Calculated properties

[r²SCAN] Ca2Au7Zn12 (P-6): E_f = -0.4 eV atom⁻¹
[r²SCAN] ScZrCoRu (P4mm): average atomic basin volume of scandium from Bader analysis = 10.6 Å3, average atomic basin volume of zirconium from Bader analysis = 13.5 Å3, average atomic basin volume of cobalt from Bader analysis = 19.4 Å3, average atomic basin volume of ruthenium from Bader analysis = 22.6 Å3